Relaxed structures from a DFT study of the fcc Cu(111) / 15.1 O atoms per nm² / fcc Cu(111) junction

They can include metastable forms and reference structures, such as a clean host or a free molecule. Learned potentials proposed many of the starting structures, and made any amorphous part.

One of the parted halves (Cu63O5), relaxed in r2SCAN with the first 24 atoms held:
68
Lattice="8.7589 0 0 -4.3794 7.5854 0 0 0 33" pbc="T T F"
Cu 2.92 0 6.5
Cu 7.299 0 6.5
Cu 0.73 1.264 6.5
Cu 5.109 1.264 6.5
Cu -1.46 2.528 6.5
Cu 2.92 2.528 6.5
Cu 0.73 3.793 6.5
Cu 5.109 3.793 6.5
Cu -1.46 5.057 6.5
Cu 2.92 5.057 6.5
Cu -3.65 6.321 6.5
Cu 0.73 6.321 6.5
Cu 1.46 0 8.564
Cu 5.839 0 8.564
Cu -0.73 1.264 8.564
Cu 3.65 1.264 8.564
Cu 1.46 2.528 8.564
Cu 5.839 2.528 8.564
Cu -0.73 3.793 8.564
Cu 3.65 3.793 8.564
Cu -2.92 5.057 8.564
Cu 1.46 5.057 8.564
Cu -0.73 6.321 8.564
Cu 3.65 6.321 8.564
Cu 2.199 1.258 10.607
Cu 6.586 1.264 10.615
Cu 0.017 2.528 10.624
Cu 4.391 2.529 10.601
Cu -2.178 3.799 10.629
Cu 2.195 3.798 10.617
Cu 0.004 5.063 10.624
Cu 4.389 5.057 10.626
Cu -2.181 6.314 10.635
Cu 2.188 6.324 10.63
Cu -4.37 7.583 10.621
Cu 0.011 7.58 10.63
Cu 5.151 1.263 12.65
Cu 2.932 2.536 12.641
Cu 0.758 1.256 12.684
Cu -1.434 2.534 12.651
Cu 0.738 3.813 12.692
Cu 5.127 3.771 12.694
Cu -1.428 5.058 12.727
Cu 2.933 5.06 12.657
Cu -3.639 6.32 12.693
Cu 0.729 6.317 12.734
Cu -1.449 7.577 12.673
Cu 2.937 7.572 12.699
Cu 3.69 1.358 14.604
Cu 8.034 1.221 14.691
Cu 1.502 2.515 14.705
Cu 3.696 3.794 14.716
Cu 5.824 4.996 14.728
Cu 5.862 0.008 14.765
Cu 1.424 0.062 14.788
Cu 5.866 2.54 14.754
Cu -0.677 3.786 14.783
Cu 1.455 5.041 14.765
Cu 3.653 6.351 14.767
Cu -0.697 6.251 14.894
O -2.353 6.272 15.911
O 4.405 0.19 15.993
O 7.334 2.463 16.041
O 2.94 5.085 16.041
Cu 0.196 2.197 16.834
Cu 2.982 1.018 16.87
Cu 2.352 3.576 16.861
O 1.769 2.08 17.723

One of the parted halves (Cu57O5), relaxed in r2SCAN with the first 24 atoms held:
62
Lattice="8.7589 0 0 -4.3794 7.5854 0 0 0 33" pbc="T T F"
Cu 2.937 0.003 24.063
Cu 7.316 0.003 24.063
Cu 0.747 1.267 24.063
Cu 5.127 1.267 24.063
Cu -1.442 2.531 24.063
Cu 2.937 2.531 24.063
Cu 0.747 3.796 24.063
Cu 5.127 3.796 24.063
Cu -1.442 5.06 24.063
Cu 2.937 5.06 24.063
Cu -3.632 6.324 24.063
Cu 0.747 6.324 24.063
Cu 1.477 0.003 26.128
Cu 5.857 0.003 26.128
Cu -0.713 1.267 26.128
Cu 3.667 1.267 26.128
Cu 1.477 2.531 26.128
Cu 5.857 2.531 26.128
Cu -0.712 3.796 26.128
Cu 3.667 3.796 26.128
Cu -2.902 5.06 26.128
Cu 1.477 5.06 26.128
Cu -0.713 6.324 26.128
Cu 3.667 6.324 26.128
O 0.243 0.427 17.031
O 4.624 4.635 17.031
O 1.701 6.324 17.026
Cu 1.909 0.858 17.632
Cu -0.217 2.087 17.632
Cu 4.164 2.976 17.635
Cu 6.29 4.206 17.631
Cu 0.495 5.097 17.625
Cu 0.494 7.55 17.627
O 3.649 1.264 17.85
O -0.73 3.799 17.855
Cu 7.294 0.012 18.014
Cu 2.915 5.052 18.012
Cu -3.639 6.324 18.013
Cu 3.648 1.269 19.897
Cu 1.456 2.529 19.906
Cu 5.836 2.534 19.906
Cu -0.731 3.794 19.9
Cu -0.731 6.324 19.909
Cu 1.462 0.001 19.995
Cu 5.837 0.007 19.993
Cu 8.022 1.268 19.995
Cu 3.642 3.795 19.995
Cu -2.918 5.062 19.995
Cu 1.458 5.056 19.992
Cu 3.646 6.324 20.043
Cu 0.014 0.015 22.041
Cu 4.367 0.003 21.988
Cu 2.205 1.283 21.987
Cu 6.572 1.27 22.01
Cu 0.014 2.546 21.987
Cu 4.393 2.517 21.987
Cu -2.175 3.78 21.987
Cu 2.193 3.793 22.01
Cu 4.393 5.048 22.041
Cu -0.012 5.06 21.989
Cu -2.18 6.324 22.011
Cu 2.181 6.324 22.041

One of the parted halves (Cu63O4), relaxed in r2SCAN with the first 24 atoms held:
67
Lattice="8.7589 0 0 -4.3794 7.5854 0 0 0 33" pbc="T T F"
Cu 2.92 0 6.5
Cu 7.299 0 6.5
Cu 0.73 1.264 6.5
Cu 5.109 1.264 6.5
Cu -1.46 2.528 6.5
Cu 2.92 2.528 6.5
Cu 0.73 3.793 6.5
Cu 5.109 3.793 6.5
Cu -1.46 5.057 6.5
Cu 2.92 5.057 6.5
Cu -3.65 6.321 6.5
Cu 0.73 6.321 6.5
Cu 1.46 0 8.564
Cu 5.839 0 8.564
Cu -0.73 1.264 8.564
Cu 3.65 1.264 8.564
Cu 1.46 2.528 8.564
Cu 5.839 2.528 8.564
Cu -0.73 3.793 8.564
Cu 3.65 3.793 8.564
Cu -2.92 5.057 8.564
Cu 1.46 5.057 8.564
Cu -0.73 6.321 8.564
Cu 3.65 6.321 8.564
Cu 2.198 1.262 10.604
Cu 6.587 1.262 10.619
Cu 0.014 2.532 10.62
Cu 4.389 2.524 10.602
Cu -2.179 3.799 10.634
Cu 2.196 3.795 10.618
Cu 0.005 5.062 10.62
Cu 4.389 5.056 10.636
Cu -2.186 6.314 10.63
Cu 2.197 6.324 10.628
Cu -4.374 7.584 10.625
Cu 0.014 7.582 10.624
Cu 2.935 0 12.651
Cu 0.75 1.269 12.666
Cu 5.156 1.264 12.666
Cu -1.431 2.53 12.66
Cu 2.933 2.538 12.655
Cu 0.737 3.81 12.7
Cu 5.12 3.763 12.687
Cu -1.423 5.061 12.717
Cu 2.927 5.058 12.671
Cu -3.648 6.329 12.694
Cu 0.744 6.322 12.714
Cu 2.93 7.567 12.725
Cu 3.688 1.345 14.617
Cu 1.467 0.01 14.722
Cu 8.042 1.197 14.706
Cu 1.491 2.502 14.707
Cu 3.726 3.8 14.736
Cu -2.899 5.085 14.669
Cu 5.84 0.003 14.793
Cu 5.866 2.563 14.764
Cu -0.703 3.806 14.804
Cu 1.445 5.04 14.772
Cu -0.774 6.275 14.793
Cu 3.685 6.331 14.811
O 4.285 0.013 16.011
O 7.32 2.455 16.058
O 2.918 5.049 16.069
Cu 2.892 0.896 16.83
Cu 0.181 2.162 16.84
Cu 2.349 3.515 16.865
O 1.759 2.002 17.715

One of the parted halves (Cu57O6), relaxed in r2SCAN with the first 24 atoms held:
63
Lattice="8.7589 0 0 -4.3794 7.5854 0 0 0 33" pbc="T T F"
Cu 2.937 0.003 24.063
Cu 7.316 0.003 24.063
Cu 0.747 1.267 24.063
Cu 5.127 1.267 24.063
Cu -1.442 2.531 24.063
Cu 2.937 2.531 24.063
Cu 0.747 3.796 24.063
Cu 5.127 3.796 24.063
Cu -1.442 5.06 24.063
Cu 2.937 5.06 24.063
Cu -3.632 6.324 24.063
Cu 0.747 6.324 24.063
Cu 1.477 0.003 26.128
Cu 5.857 0.003 26.128
Cu -0.713 1.267 26.128
Cu 3.667 1.267 26.128
Cu 1.477 2.531 26.128
Cu 5.857 2.531 26.128
Cu -0.712 3.796 26.128
Cu 3.667 3.796 26.128
Cu -2.902 5.06 26.128
Cu 1.477 5.06 26.128
Cu -0.713 6.324 26.128
Cu 3.667 6.324 26.128
O 0.363 0.499 16.823
O 1.585 6.256 16.82
Cu 3.064 7.341 16.922
O 4.603 4.672 17.016
Cu -0.21 2.101 17.539
Cu 0.489 7.557 17.537
Cu 1.946 0.902 17.628
Cu 4.127 3.018 17.617
Cu 6.273 4.26 17.615
Cu 0.439 5.092 17.627
O 3.681 1.295 17.933
O -0.771 3.789 17.936
Cu 2.879 5.117 18.028
Cu -3.678 6.39 18.027
O 6.577 1.248 18.721
Cu 3.631 1.269 19.928
Cu 1.455 2.527 19.891
Cu 5.804 2.591 19.874
Cu -0.72 3.813 19.93
Cu -0.727 6.326 19.899
Cu 1.472 0.004 19.997
Cu -0.679 1.231 19.956
Cu 3.629 3.811 19.989
Cu 1.451 5.049 19.997
Cu -2.924 5.085 19.989
Cu 3.657 6.309 20.039
Cu 1.463 7.525 19.962
Cu 0.013 0.017 22.032
Cu 4.378 0 21.982
Cu 2.214 1.285 21.995
Cu 6.574 1.269 22.014
Cu 0.012 2.534 21.978
Cu 4.398 2.529 21.984
Cu 2.185 3.788 22.013
Cu 6.57 3.783 21.983
Cu -0.019 5.053 21.998
Cu 4.39 5.051 22.047
Cu -2.173 6.328 22.014
Cu 2.179 6.325 22.034

One of the parted halves (Cu69O5), relaxed in r2SCAN with the first 24 atoms held:
74
Lattice="8.7589 0 0 -4.3794 7.5854 0 0 0 33" pbc="T T F"
Cu 2.92 0 6.5
Cu 7.299 0 6.5
Cu 0.73 1.264 6.5
Cu 5.109 1.264 6.5
Cu -1.46 2.528 6.5
Cu 2.92 2.528 6.5
Cu 0.73 3.793 6.5
Cu 5.109 3.793 6.5
Cu -1.46 5.057 6.5
Cu 2.92 5.057 6.5
Cu -3.65 6.321 6.5
Cu 0.73 6.321 6.5
Cu 1.46 0 8.564
Cu 5.839 0 8.564
Cu -0.73 1.264 8.564
Cu 3.65 1.264 8.564
Cu 1.46 2.528 8.564
Cu 5.839 2.528 8.564
Cu -0.73 3.793 8.564
Cu 3.65 3.793 8.564
Cu -2.92 5.057 8.564
Cu 1.46 5.057 8.564
Cu -0.73 6.321 8.564
Cu 3.65 6.321 8.564
Cu -0.006 0.017 10.629
Cu 2.187 1.263 10.625
Cu 6.566 1.269 10.624
Cu 0.003 2.536 10.625
Cu 4.373 2.516 10.629
Cu -2.186 3.793 10.614
Cu 2.196 3.791 10.624
Cu 0.019 5.059 10.63
Cu 4.38 5.059 10.612
Cu -2.186 6.324 10.613
Cu 2.196 6.326 10.624
Cu 0.004 7.582 10.624
Cu 5.109 3.786 12.649
Cu -3.649 6.336 12.649
Cu 2.927 0.005 12.68
Cu 7.292 0.019 12.705
Cu 5.109 1.25 12.708
Cu 0.729 1.287 12.708
Cu -1.452 2.53 12.683
Cu 2.913 2.517 12.706
Cu 0.756 3.794 12.71
Cu -1.441 5.06 12.651
Cu 2.923 5.061 12.678
Cu 0.756 6.327 12.708
Cu 1.451 0.001 14.706
Cu 5.829 2.539 14.707
Cu -0.726 3.809 14.708
Cu 3.659 3.79 14.703
Cu -2.918 5.062 14.653
Cu -0.726 6.316 14.706
Cu 3.66 6.334 14.702
Cu 5.84 0.006 14.794
Cu -0.74 1.287 14.782
Cu 3.64 1.252 14.78
Cu 1.46 2.534 14.797
Cu 1.483 5.062 14.79
Cu 5.101 3.796 16.697
Cu -1.452 5.064 16.692
Cu -3.655 6.333 16.697
O 5.834 0.014 16.836
O 1.455 2.531 16.838
Cu 1.97 0.823 17.084
Cu 6.348 1.721 17.082
Cu -0.281 2.945 17.084
Cu 2.674 3.838 17.068
Cu 2.678 6.297 17.069
Cu -0.281 7.185 17.08
O -1.949 3.379 17.683
O 3.879 5.066 17.673
O -1.947 6.75 17.683

One of the parted halves (Cu51O5), relaxed in r2SCAN with the first 24 atoms held:
56
Lattice="8.7589 0 0 -4.3794 7.5854 0 0 0 33" pbc="T T F"
Cu 2.937 0.003 24.063
Cu 7.316 0.003 24.063
Cu 0.747 1.267 24.063
Cu 5.127 1.267 24.063
Cu -1.442 2.531 24.063
Cu 2.937 2.531 24.063
Cu 0.747 3.796 24.063
Cu 5.127 3.796 24.063
Cu -1.442 5.06 24.063
Cu 2.937 5.06 24.063
Cu -3.632 6.324 24.063
Cu 0.747 6.324 24.063
Cu 1.477 0.003 26.128
Cu 5.857 0.003 26.128
Cu -0.713 1.267 26.128
Cu 3.667 1.267 26.128
Cu 1.477 2.531 26.128
Cu 5.857 2.531 26.128
Cu -0.712 3.796 26.128
Cu 3.667 3.796 26.128
Cu -2.902 5.06 26.128
Cu 1.477 5.06 26.128
Cu -0.713 6.324 26.128
Cu 3.667 6.324 26.128
O 0.288 2.728 17.131
Cu 1.309 1.413 17.854
Cu 7.478 2.161 17.853
Cu 1.479 3.882 17.929
O 2.521 0.219 18.448
O 5.893 1.416 18.435
Cu 4.094 1.092 18.522
O 2.784 4.97 18.662
O -1.511 4.991 18.853
Cu 5.905 0.043 19.936
Cu -0.653 3.712 19.908
Cu 3.662 3.723 19.896
Cu 3.653 6.315 19.864
Cu -0.678 6.391 19.854
Cu -0.626 1.236 20.023
Cu 5.843 2.57 20.001
Cu 5.796 5.045 19.993
Cu -2.936 7.562 20.005
Cu 1.509 2.519 20.054
Cu 1.421 5.128 20.059
Cu 4.389 0.012 21.944
Cu 2.221 1.259 22.037
Cu 6.588 1.276 22.031
Cu 0.02 2.544 22.03
Cu 4.368 2.532 21.962
Cu 2.205 3.792 22.037
Cu 6.572 3.782 22.016
Cu 4.376 5.044 21.982
Cu -0.006 5.08 21.999
Cu -2.17 6.33 22.024
Cu 2.189 6.366 22.008
Cu 4.398 7.546 21.992

One of the parted halves (Cu64O4), relaxed in r2SCAN with the first 24 atoms held:
68
Lattice="8.7589 0 0 -4.3794 7.5854 0 0 0 33" pbc="T T F"
Cu 2.92 0 6.5
Cu 7.299 0 6.5
Cu 0.73 1.264 6.5
Cu 5.109 1.264 6.5
Cu -1.46 2.528 6.5
Cu 2.92 2.528 6.5
Cu 0.73 3.793 6.5
Cu 5.109 3.793 6.5
Cu -1.46 5.057 6.5
Cu 2.92 5.057 6.5
Cu -3.65 6.321 6.5
Cu 0.73 6.321 6.5
Cu 1.46 0 8.564
Cu 5.839 0 8.564
Cu -0.73 1.264 8.564
Cu 3.65 1.264 8.564
Cu 1.46 2.528 8.564
Cu 5.839 2.528 8.564
Cu -0.73 3.793 8.564
Cu 3.65 3.793 8.564
Cu -2.92 5.057 8.564
Cu 1.46 5.057 8.564
Cu -0.73 6.321 8.564
Cu 3.65 6.321 8.564
Cu 0.008 0.014 10.628
Cu 2.19 1.256 10.645
Cu 6.571 1.267 10.626
Cu 0.012 2.525 10.623
Cu 4.383 2.525 10.627
Cu -2.183 3.793 10.608
Cu 2.203 3.789 10.614
Cu 0.02 5.062 10.62
Cu 4.392 5.052 10.613
Cu -2.18 6.327 10.613
Cu 2.19 6.328 10.615
Cu 0.005 7.585 10.629
Cu -1.436 5.07 12.646
Cu 2.931 5.064 12.644
Cu -3.639 6.332 12.644
Cu 7.307 0.005 12.681
Cu 5.125 1.262 12.697
Cu -1.45 2.524 12.672
Cu 2.912 2.527 12.688
Cu 0.763 3.787 12.669
Cu 5.14 3.762 12.682
Cu 0.725 6.337 12.74
Cu -1.445 7.559 12.713
Cu 0.755 1.293 12.765
Cu -0.729 3.805 14.615
Cu 5.836 5.028 14.638
Cu -0.659 1.298 14.746
Cu 3.625 1.271 14.679
Cu 3.702 3.777 14.671
Cu 1.5 5.083 14.683
Cu 3.683 6.279 14.669
Cu -2.937 7.575 14.75
Cu 5.837 2.545 14.837
Cu 1.427 7.561 14.786
Cu 1.493 2.558 14.929
Cu -0.773 6.345 14.883
O 6.639 1.221 16.065
O 1.546 3.53 16.651
Cu 0.139 4.684 16.718
Cu 2.905 4.736 16.84
O -1.091 5.999 16.78
Cu 3.23 7.423 16.764
Cu -2.89 5.961 16.88
O 4.126 5.976 17.404

One of the parted halves (Cu56O6), relaxed in r2SCAN with the first 24 atoms held:
62
Lattice="8.7589 0 0 -4.3794 7.5854 0 0 0 33" pbc="T T F"
Cu 2.937 0.003 24.063
Cu 7.316 0.003 24.063
Cu 0.747 1.267 24.063
Cu 5.127 1.267 24.063
Cu -1.442 2.531 24.063
Cu 2.937 2.531 24.063
Cu 0.747 3.796 24.063
Cu 5.127 3.796 24.063
Cu -1.442 5.06 24.063
Cu 2.937 5.06 24.063
Cu -3.632 6.324 24.063
Cu 0.747 6.324 24.063
Cu 1.477 0.003 26.128
Cu 5.857 0.003 26.128
Cu -0.713 1.267 26.128
Cu 3.667 1.267 26.128
Cu 1.477 2.531 26.128
Cu 5.857 2.531 26.128
Cu -0.712 3.796 26.128
Cu 3.667 3.796 26.128
Cu -2.902 5.06 26.128
Cu 1.477 5.06 26.128
Cu -0.713 6.324 26.128
Cu 3.667 6.324 26.128
O 0.591 3.41 16.946
O 4.933 0.599 17.182
Cu 3.194 0.21 17.707
Cu 0.649 1.745 17.702
Cu 4.602 2.337 17.735
Cu 2.194 3.9 17.667
Cu -0.661 4.447 17.695
Cu 4.844 5.896 17.781
O 1.34 0.05 17.854
O 4.026 4.092 17.888
O 3.088 6.703 17.907
Cu 1.133 6.339 17.965
Cu 6.78 0.964 18.055
O -2.138 5.268 18.287
Cu -0.719 6.304 19.803
Cu 1.455 0.038 19.874
Cu 5.882 2.485 19.94
Cu 3.679 3.811 19.877
Cu 3.525 6.401 19.886
Cu -0.685 1.325 20.017
Cu 3.652 1.28 19.961
Cu 1.496 2.554 19.955
Cu -0.703 3.741 20.031
Cu 1.426 5.014 19.971
Cu 5.86 5.017 20.029
Cu 5.774 0.019 20.109
Cu 2.181 1.254 21.985
Cu 6.585 1.277 22.042
Cu 0.03 2.54 22.047
Cu 4.383 2.543 21.98
Cu 2.217 3.794 21.99
Cu 6.565 3.794 22.034
Cu -0.004 5.08 22.002
Cu 4.376 5.075 21.953
Cu -2.187 6.337 21.976
Cu 2.205 6.31 22.03
Cu -4.365 7.566 21.978
Cu -0.034 7.581 22.026

One of the parted halves (Cu64O5), relaxed in r2SCAN with the first 24 atoms held:
69
Lattice="8.7589 0 0 -4.3794 7.5854 0 0 0 33" pbc="T T F"
Cu 2.92 0 6.5
Cu 7.299 0 6.5
Cu 0.73 1.264 6.5
Cu 5.109 1.264 6.5
Cu -1.46 2.528 6.5
Cu 2.92 2.528 6.5
Cu 0.73 3.793 6.5
Cu 5.109 3.793 6.5
Cu -1.46 5.057 6.5
Cu 2.92 5.057 6.5
Cu -3.65 6.321 6.5
Cu 0.73 6.321 6.5
Cu 1.46 0 8.564
Cu 5.839 0 8.564
Cu -0.73 1.264 8.564
Cu 3.65 1.264 8.564
Cu 1.46 2.528 8.564
Cu 5.839 2.528 8.564
Cu -0.73 3.793 8.564
Cu 3.65 3.793 8.564
Cu -2.92 5.057 8.564
Cu 1.46 5.057 8.564
Cu -0.73 6.321 8.564
Cu 3.65 6.321 8.564
Cu 0.021 0.008 10.641
Cu 2.185 1.27 10.63
Cu 6.577 1.26 10.628
Cu 0.016 2.52 10.642
Cu 4.389 2.533 10.624
Cu -2.183 3.781 10.598
Cu 2.204 3.801 10.622
Cu 0.019 5.053 10.613
Cu 4.398 5.062 10.629
Cu -2.181 6.323 10.618
Cu 2.206 6.326 10.607
Cu 0.008 7.584 10.603
Cu -1.446 5.033 12.623
Cu 2.926 0.032 12.655
Cu 5.102 1.264 12.676
Cu -1.449 2.509 12.676
Cu 2.918 2.538 12.668
Cu 0.774 3.786 12.694
Cu 5.15 3.793 12.694
Cu 2.935 5.074 12.688
Cu -3.61 6.335 12.706
Cu 0.774 6.307 12.663
Cu 2.949 7.583 12.671
Cu 0.753 1.271 12.819
Cu -0.721 6.387 14.55
Cu -0.727 3.733 14.644
Cu 3.719 3.806 14.653
Cu -2.878 5.025 14.746
Cu 3.672 6.281 14.727
Cu 1.404 7.558 14.677
Cu -0.694 1.208 14.805
Cu 3.627 1.289 14.75
Cu 5.853 2.544 14.773
Cu 1.468 5.105 14.864
Cu -2.913 7.563 14.866
Cu 1.396 2.513 14.954
O 6.518 1.204 16.017
O 3.017 2.6 16.052
O 0.45 4.044 16.208
O -2.128 6.56 16.447
Cu -0.889 5.219 16.571
Cu 2.68 7.247 16.829
Cu 3.034 4.24 16.907
Cu 4.965 6.089 16.98
O 3.328 5.825 17.742

One of the parted halves (Cu56O5), relaxed in r2SCAN with the first 24 atoms held:
61
Lattice="8.7589 0 0 -4.3794 7.5854 0 0 0 33" pbc="T T F"
Cu 2.937 0.003 24.063
Cu 7.316 0.003 24.063
Cu 0.747 1.267 24.063
Cu 5.127 1.267 24.063
Cu -1.442 2.531 24.063
Cu 2.937 2.531 24.063
Cu 0.747 3.796 24.063
Cu 5.127 3.796 24.063
Cu -1.442 5.06 24.063
Cu 2.937 5.06 24.063
Cu -3.632 6.324 24.063
Cu 0.747 6.324 24.063
Cu 1.477 0.003 26.128
Cu 5.857 0.003 26.128
Cu -0.713 1.267 26.128
Cu 3.667 1.267 26.128
Cu 1.477 2.531 26.128
Cu 5.857 2.531 26.128
Cu -0.712 3.796 26.128
Cu 3.667 3.796 26.128
Cu -2.902 5.06 26.128
Cu 1.477 5.06 26.128
Cu -0.713 6.324 26.128
Cu 3.667 6.324 26.128
O 2.554 1.957 17.054
O 3.869 7.422 17.117
Cu 2.953 0.263 17.726
Cu 7.104 1.169 17.663
Cu 4.238 2.389 17.679
O 6.044 2.639 17.697
Cu 1.949 3.544 17.746
Cu 2.596 6.253 17.735
O -1.562 6.029 17.849
Cu -2.014 4.292 17.905
Cu -3.481 6.414 17.903
Cu 0.75 1.365 18.038
O 1.204 5.154 18.015
Cu -0.775 6.295 19.803
Cu 5.863 0.011 19.899
Cu 5.842 2.524 19.853
Cu 3.634 3.789 19.9
Cu 1.446 5.079 19.93
Cu 1.462 0.042 20.037
Cu -0.721 1.268 20.011
Cu 3.667 1.258 19.953
Cu 1.461 2.548 20.036
Cu -0.726 3.751 20.014
Cu 3.676 6.32 19.996
Cu 5.786 5.035 20.053
Cu -0.002 7.561 21.945
Cu 2.218 1.279 22.041
Cu 6.551 1.264 21.986
Cu 0.007 2.532 22.046
Cu 4.39 2.538 21.968
Cu 2.197 3.823 22.006
Cu 6.573 3.771 22.016
Cu 0.003 5.072 21.972
Cu 4.372 5.054 22.025
Cu -2.166 6.318 22.01
Cu 2.185 6.331 21.997
Cu -4.377 7.583 22.041

One of the parted halves (Cu64O6), relaxed in r2SCAN with the first 24 atoms held:
70
Lattice="8.7589 0 0 -4.3794 7.5854 0 0 0 33" pbc="T T F"
Cu 2.92 0 6.5
Cu 7.299 0 6.5
Cu 0.73 1.264 6.5
Cu 5.109 1.264 6.5
Cu -1.46 2.528 6.5
Cu 2.92 2.528 6.5
Cu 0.73 3.793 6.5
Cu 5.109 3.793 6.5
Cu -1.46 5.057 6.5
Cu 2.92 5.057 6.5
Cu -3.65 6.321 6.5
Cu 0.73 6.321 6.5
Cu 1.46 0 8.564
Cu 5.839 0 8.564
Cu -0.73 1.264 8.564
Cu 3.65 1.264 8.564
Cu 1.46 2.528 8.564
Cu 5.839 2.528 8.564
Cu -0.73 3.793 8.564
Cu 3.65 3.793 8.564
Cu -2.92 5.057 8.564
Cu 1.46 5.057 8.564
Cu -0.73 6.321 8.564
Cu 3.65 6.321 8.564
Cu 4.403 0 10.632
Cu 2.204 1.262 10.601
Cu 6.582 1.26 10.633
Cu 0.008 2.534 10.602
Cu 4.403 2.526 10.627
Cu -2.175 3.802 10.619
Cu 2.191 3.797 10.611
Cu 0.006 5.069 10.633
Cu 4.383 5.06 10.628
Cu -2.182 6.322 10.614
Cu 2.2 6.308 10.629
Cu 4.378 7.576 10.614
Cu 0.752 1.265 12.625
Cu 2.948 2.521 12.629
Cu 2.971 0.008 12.66
Cu 5.126 1.276 12.72
Cu -1.459 2.529 12.665
Cu 0.725 3.799 12.673
Cu 5.155 3.803 12.674
Cu 2.941 5.015 12.726
Cu -1.459 5.066 12.709
Cu -3.624 6.335 12.686
Cu 0.766 6.329 12.728
Cu 2.917 7.564 12.698
Cu -0.702 1.255 14.634
Cu 1.49 2.57 14.628
Cu 1.548 0.058 14.668
Cu 3.781 3.635 14.697
Cu -0.818 3.757 14.715
Cu -0.706 6.313 14.723
Cu 3.651 6.278 14.715
Cu 5.847 0.01 14.817
Cu 1.505 5.024 14.767
Cu -2.909 5.091 14.762
O 4.816 2.23 15.466
O 2.125 1.377 15.915
Cu 6.419 2.071 16.275
Cu 3.969 0.862 16.36
O 4.68 5.887 16.379
O 1.413 4.408 16.592
Cu 8.437 0.011 16.789
Cu 0.276 3.002 16.814
Cu 0.31 5.794 16.921
Cu -2.381 6.372 16.882
O -0.887 1.674 17.285
O -0.821 7.055 17.506

One of the parted halves (Cu56O4), relaxed in r2SCAN with the first 24 atoms held:
60
Lattice="8.7589 0 0 -4.3794 7.5854 0 0 0 33" pbc="T T F"
Cu 2.937 0.003 24.063
Cu 7.316 0.003 24.063
Cu 0.747 1.267 24.063
Cu 5.127 1.267 24.063
Cu -1.442 2.531 24.063
Cu 2.937 2.531 24.063
Cu 0.747 3.796 24.063
Cu 5.127 3.796 24.063
Cu -1.442 5.06 24.063
Cu 2.937 5.06 24.063
Cu -3.632 6.324 24.063
Cu 0.747 6.324 24.063
Cu 1.477 0.003 26.128
Cu 5.857 0.003 26.128
Cu -0.713 1.267 26.128
Cu 3.667 1.267 26.128
Cu 1.477 2.531 26.128
Cu 5.857 2.531 26.128
Cu -0.712 3.796 26.128
Cu 3.667 3.796 26.128
Cu -2.902 5.06 26.128
Cu 1.477 5.06 26.128
Cu -0.713 6.324 26.128
Cu 3.667 6.324 26.128
O -2.274 5.527 17.153
O 7.273 1.971 17.344
O 1.58 3.932 17.275
Cu 2.708 2.597 17.722
Cu -1.46 7.034 17.727
O 3.75 1.088 17.754
Cu 5.532 1.494 17.761
Cu 0.144 2.872 17.759
Cu -2.111 3.813 17.826
Cu 4.887 5.973 17.946
Cu 7.641 0.159 17.96
Cu 2.555 5.349 17.965
Cu 3.659 1.241 19.845
Cu 3.641 3.82 19.882
Cu -2.946 7.556 19.875
Cu 1.492 7.577 19.899
Cu -0.69 1.316 20.043
Cu 1.463 2.527 19.961
Cu 5.841 2.55 19.995
Cu -0.727 3.804 19.987
Cu 5.852 5.025 20.007
Cu -0.734 6.304 19.997
Cu 3.617 6.335 19.957
Cu 1.408 5.059 20.056
Cu 4.393 0.019 21.973
Cu 2.208 1.249 21.956
Cu 6.573 1.261 22.014
Cu 0.027 2.54 22.034
Cu 4.361 2.524 21.969
Cu 2.207 3.789 22.014
Cu 6.572 3.785 22.032
Cu -0.009 5.066 22.038
Cu 4.37 5.054 21.999
Cu -2.196 6.329 22.013
Cu 2.196 6.34 22.023
Cu -4.36 7.577 22.006

One of the parted halves (Cu63O5), relaxed in r2SCAN with the first 24 atoms held:
68
Lattice="8.7589 0 0 -4.3794 7.5854 0 0 0 33" pbc="T T F"
Cu 2.92 0 6.5
Cu 7.299 0 6.5
Cu 0.73 1.264 6.5
Cu 5.109 1.264 6.5
Cu -1.46 2.528 6.5
Cu 2.92 2.528 6.5
Cu 0.73 3.793 6.5
Cu 5.109 3.793 6.5
Cu -1.46 5.057 6.5
Cu 2.92 5.057 6.5
Cu -3.65 6.321 6.5
Cu 0.73 6.321 6.5
Cu 1.46 0 8.564
Cu 5.839 0 8.564
Cu -0.73 1.264 8.564
Cu 3.65 1.264 8.564
Cu 1.46 2.528 8.564
Cu 5.839 2.528 8.564
Cu -0.73 3.793 8.564
Cu 3.65 3.793 8.564
Cu -2.92 5.057 8.564
Cu 1.46 5.057 8.564
Cu -0.73 6.321 8.564
Cu 3.65 6.321 8.564
Cu 2.201 1.262 10.629
Cu 6.583 1.276 10.61
Cu 0.008 2.524 10.622
Cu 4.388 2.538 10.61
Cu -2.176 3.792 10.642
Cu 2.186 3.79 10.627
Cu 0.008 5.051 10.636
Cu 4.385 5.064 10.619
Cu -2.17 6.32 10.63
Cu 2.2 6.314 10.607
Cu -4.356 7.578 10.61
Cu 0.004 7.582 10.606
Cu 7.331 0.01 12.61
Cu 5.126 1.287 12.64
Cu 2.948 0.009 12.736
Cu 0.759 1.26 12.686
Cu -1.455 2.535 12.722
Cu 2.95 2.532 12.667
Cu 0.72 3.767 12.719
Cu 5.114 3.789 12.676
Cu 2.934 5.042 12.69
Cu -1.438 5.054 12.715
Cu -3.615 6.311 12.688
Cu 0.746 6.324 12.656
Cu 5.901 0.083 14.584
Cu -0.678 1.256 14.681
Cu 3.788 1.296 14.742
Cu 1.491 2.521 14.731
Cu 1.499 5.046 14.708
Cu 5.797 5.011 14.723
Cu 3.61 6.322 14.678
Cu 3.671 3.843 14.78
Cu -0.716 6.401 14.761
Cu -2.96 7.464 14.766
Cu -0.718 3.721 14.88
O 6.319 3.559 15.735
O 3.082 2.568 16.071
O 0.126 5.245 16.055
Cu 6.32 1.88 16.344
Cu 2.138 1.135 16.667
Cu 1.143 6.602 16.704
O -3.177 7.181 16.732
Cu 8.217 -0.001 16.878
O 6.503 0.381 17.366
